DFT results

compound & symmetry & method & worst-axis ρ$_{0λ}$ [×10⁻¹⁶ Ω m²] \\
\hline
Nb$_3$AsSe$_3$ & #176 & r²SCAN & 59.5 \\
Sc$_2$Mg$_2$PtCuZn$_2$ & #115 & r²SCAN & 11.9 \\